Crystal	Symmetry	System	Theory	Result
orthorhombic YMgIr	Pnma	iridium-193 Mössbauer spectra	r2SCAN meta-GGA	quadrupole splitting (Ir) -1.96 mm/s; field gradient Vzz (Ir) -12.5 ×10²¹ V/m²; field gradient's asymmetry (Ir) 0.33
rhombohedral MgIn2IrO6	R3	iridium-193 Mössbauer spectra	r2SCAN meta-GGA	quadrupole splitting (Ir) -4.86 mm/s; field gradient Vzz (Ir) -31.3 ×10²¹ V/m²; field gradient's asymmetry (Ir) 0.22
hexagonal Y3IrAl3GeSi	P-6	iridium-193 Mössbauer spectra	r2SCAN meta-GGA	quadrupole splitting (Ir) 0.20 mm/s; field gradient Vzz (Ir) 1.32 ×10²¹ V/m²; field gradient's asymmetry (Ir) 0.00
rhombohedral BaIrAl2	R-3m	iridium-193 Mössbauer spectra	r2SCAN meta-GGA	quadrupole splitting (Ir) 2.36 mm/s; field gradient Vzz (Ir) 15.3 ×10²¹ V/m²; field gradient's asymmetry (Ir) 0.00
monoclinic Ba3IrCl2	C2/m	iridium-193 Mössbauer spectra	r2SCAN+rVV10	quadrupole splitting (Ir) -2.70 mm/s; field gradient Vzz (Ir) -17.5 ×10²¹ V/m²; field gradient's asymmetry (Ir) 0.04
tetragonal Mg5IrAg	P4/mmm	iridium-193 Mössbauer spectra	r2SCAN meta-GGA	quadrupole splitting (Ir) -0.03 mm/s
tetragonal SrIr2Zn2	I4/mmm	iridium-193 Mössbauer spectra	r2SCAN meta-GGA	quadrupole splitting (Ir) 1.59 mm/s; field gradient Vzz (Ir) 10.3 ×10²¹ V/m²; field gradient's asymmetry (Ir) 0.00
triclinic BaAu2Te2S6	P-1	gold-197 Mössbauer spectra	r2SCAN+rVV10	quadrupole splitting (Au) -5.44 mm/s; field gradient Vzz (Au) -51.0 ×10²¹ V/m²; field gradient's asymmetry (Au) 0.16
monoclinic BaMg11Au	C2/m	gold-197 Mössbauer spectra	r2SCAN meta-GGA	quadrupole splitting (Au) -0.46 mm/s; field gradient Vzz (Au) -4.28 ×10²¹ V/m²; field gradient's asymmetry (Au) 0.24
orthorhombic LaAuGa	Pnma	gold-197 Mössbauer spectra	r2SCAN meta-GGA	quadrupole splitting (Au) 2.53 mm/s; field gradient Vzz (Au) 23.7 ×10²¹ V/m²; field gradient's asymmetry (Au) 0.23
Ti4Pd3Au2	C2/m	197Au Mössbauer spectrum	r2SCAN meta-GGA	quadrupole splitting (Au) -0.58 mm/s; field gradient Vzz (Au) -5.34 ×10²¹ V/m²; field gradient's asymmetry (Au) 0.37
orthorhombic PdRhIrS4	Imma	iridium-193 Mössbauer spectra	r2SCAN meta-GGA	quadrupole splitting (Ir) -1.74 mm/s; field gradient Vzz (Ir) -11.2 ×10²¹ V/m²; field gradient's asymmetry (Ir) 0.20
tetragonal MgIr4B4	P4_2/nmc	iridium-193 Mössbauer spectra	r2SCAN meta-GGA	quadrupole splitting (Ir) -1.26 mm/s; field gradient Vzz (Ir) -7.13 ×10²¹ V/m²; field gradient's asymmetry (Ir) 0.97
Cs8Au3Cl4F	R-3m	197Au Mössbauer spectrum	r2SCAN+rVV10	quadrupole splitting (Au) -0.19 mm/s; field gradient Vzz (Au) -1.69 ×10²¹ V/m²; field gradient's asymmetry (Au) 0.68
Ca2LaAu6	P6/mmm	197Au Mössbauer spectrum	r2SCAN meta-GGA	quadrupole splitting (Au) 3.03 mm/s; field gradient Vzz (Au) 28.6 ×10²¹ V/m²; field gradient's asymmetry (Au) 0.03
hexagonal Mg3IrPd2Sn3	P-62m	iridium-193 Mössbauer spectra	r2SCAN meta-GGA	quadrupole splitting (Ir) 2.40 mm/s; field gradient Vzz (Ir) 15.6 ×10²¹ V/m²; field gradient's asymmetry (Ir) 0.00